Calculated properties

Task: estimate the r2SCAN+rVV10 result for wurtzite-type AlN containing Hf at 6.25% of cation sites and charge-balancing cation vacancies at 2.08% of cation sites ((0001) thin film under +3% biaxial strain, one quasirandom Al44Hf3N48 supercell).
Answer: Bader charge of N (average) -2.44 e